Calculated properties

When orthorhombic Ga4AgCu3Pt8 (space group Immm, orthorhombic) is calculated with PBEsol, the electronic DOS in a window of about ±0.4 eV centered on the Fermi energy is 0.264 states/eV per atom and the formation energy referenced to the I4/mmm phases of Pt2CuGa and Pt2AgGa is -0.181 meV per atom.
We ran HSEsol on neutral V_Au (8-fold site) in tetragonal CuAu6 (space group P4/mmm, tetragonal) (28-atom cell) and found that its electronic DOS in a window of about ±0.4 eV centered on the Fermi energy is 0.228 states/eV per atom.
We ran HSE06 on La2Pt6Pd2P (space group Cm) and found that its electronic DOS in a window of about ±0.4 eV centered on the Fermi energy is 0.353 states/eV per atom.
When Bi_Ru in tetragonal Sn2Ru (space group I4/mcm, tetragonal) (12.5% Bi) is calculated with r2SCAN, the electronic DOS in a window of about ±0.4 eV centered on the Fermi energy is 0.489 states/eV per atom.
When Ga_Al (9-fold site) in orthorhombic Al3Pd (space group Pnma, orthorhombic) (1 in 24) is calculated with HSE06, the electronic DOS in a window of about ±0.4 eV centered on the Fermi energy is 0.222 states/eV per atom.
When Au_Zn (site 3 of 3) in tetragonal Zn4CuPd3Sr2 (space group P-4m2, tetragonal) (25% Au) is calculated with HSE06, the electronic DOS in a window of about ±0.4 eV centered on the Fermi energy is 0.280 states/eV per atom.
When Hf2Ti3Rh (space group R-3m) is calculated with HSE06, the electronic DOS in a window of about ±0.4 eV centered on the Fermi energy is 1.017 states/eV per atom.
We ran LDA on neutral P_i in orthorhombic CuGe2P3 (space group Imm2, orthorhombic) (30-atom cell) and found that its electronic DOS in a window of about ±0.4 eV centered on the Fermi energy is 0.151 states/eV per atom.
When a neutral Th vacancy in ThSi2 (space group P6/mmm) (24-atom cell) is calculated with r²SCAN+SOC (remark: doubtful), the electronic DOS in a window of about ±0.4 eV centered on the Fermi energy is 0.564 states/eV per atom.
We ran r2SCAN on a neutral N vacancy (next to 2 N, 3 Ti and 3 Zr) in HfZr2TiN4 (space group P3m1) (32-atom cell) and found that its electronic DOS in a window of about ±0.4 eV centered on the Fermi energy is 0.337 states/eV per atom.
We ran HSE06 on Bi_Ge (next to 10 Mo) in monoclinic Mo5Ge3 (space group C2/c, monoclinic) (1 in 12) and found that its electronic DOS in a window of about ±0.4 eV centered on the Fermi energy is 0.520 states/eV per atom.
We ran rVV10 on S substituting for Te in TaPt2Se5Te (space group Cm) (1 in 6) and found that its electronic DOS in a window of about ±0.4 eV centered on the Fermi energy is 0.309 states/eV per atom.
When Ge substituting for Sn in Y3RhPd2Sn3 (space group P31m) (1 in 9) is calculated with HSEsol, the electronic DOS in a window of about ±0.4 eV centered on the Fermi energy is 0.247 states/eV per atom.
We ran PBEsol on Na substituting for Rb in Cs3RbK2Bi2 (space group P3m1) (1 in 4) and found that its electronic DOS in a window of about ±0.4 eV centered on the Fermi energy is 0.760 states/eV per atom.
We ran rev-vdW-DF2 on monoclinic Al12Nb3Ta (space group P2/m, monoclinic) and found that its electronic DOS in a window of about ±0.4 eV centered on the Fermi energy is 0.175 states/eV per atom.
When a neutral Cr-on-Ca antisite in Ca2Cr3O8 (space group C2/m) (26-atom cell) is calculated with r²SCAN+rVV10, the electronic DOS in a window of about ±0.4 eV centered on the Fermi energy is 0.361 states/eV per atom, the degree of spin polarisation around E_F is 100 %, the net spin magnetisation per cell is 16 Bohr magnetons and the largest local magnetic moment (spin contribution) is 2.447 Bohr magnetons.
When La2Ir3RhSi4 (space group P-4m2) is calculated with AM05, the electronic DOS in a window of about ±0.4 eV centered on the Fermi energy is 0.437 states/eV per atom.
When orthorhombic AuYGe (space group Cmcm, orthorhombic) is calculated with r²SCAN+SOC, the electronic DOS in a window of about ±0.4 eV centered on the Fermi energy is 0.361 states/eV per atom.
When hexagonal In2CoZr6 (space group P-62m, hexagonal) is calculated with PBEsol, the electronic DOS in a window of about ±0.4 eV centered on the Fermi energy is 1.112 states/eV per atom.
We ran r²SCAN+rVV10 on As_Te in monoclinic Pt2Se3Te (space group P2/m, monoclinic) (1 in 4) and found that its electronic DOS in a window of about ±0.4 eV centered on the Fermi energy is 0.218 states/eV per atom.
When a neutral Ga vacancy (site 2 of 3) in Y2RuIr3Ga4 (space group P-4m2) (30-atom cell) is calculated with LDA, the electronic DOS in a window of about ±0.4 eV centered on the Fermi energy is 0.571 states/eV per atom.
When Pt_Au in tetragonal InAu2Ni (space group P4/mmm, tetragonal) (1 in 16) is calculated with r²SCAN+rVV10, the electronic DOS in a window of about ±0.4 eV centered on the Fermi energy is 0.435 states/eV per atom.
When neutral V_Br in trigonal TiHfBr6 (space group P-31m, trigonal) (24-atom cell) is calculated with rVV10, the electronic DOS in a window of about ±0.4 eV centered on the Fermi energy is 0.435 states/eV per atom, the degree of spin polarisation around E_F is 58.72 %, the net spin magnetisation per cell is 2.989 Bohr magnetons and the largest local magnetic moment (spin contribution) is 1.037 Bohr magnetons.
We ran PBEsol on Mg substituting for Co in Mn2CoGe (space group F-43m) (1 in 8) (remark: doubtful) and found that its electronic DOS in a window of about ±0.4 eV centered on the Fermi energy is 0.770 states/eV per atom, its degree of spin polarisation around E_F is 61.07 %, its net spin magnetisation per cell is 23 Bohr magnetons and its largest local magnetic moment (spin contribution) is 2.646 Bohr magnetons.